Calculations on intermetallic Ni9FeSn2 (space group Immm, no. 71) with LDA (remark: doubtful: it includes the strain energy of another functional's geometry) yield a mixing enthalpy with respect to I4/mmm Ni3Sn and I4/mmm Ni3Fe of 25.33 meV per atom.